Computed values

compound	space group	system	functional	nearest-neighbor distance of Re in the bulk [angstrom]	Löwdin charge of Re in the bulk [e]
Ta (tantalum metal)	Im-3m, No. 229	Re_Ta at the 1/2⟨111⟩ edge dislocation, Burgers vector 1/2⟨111⟩, line along ⟨112⟩, glide plane (110), one defect per 8.0 Å of line	GGA-PBEsol	2.78	0.18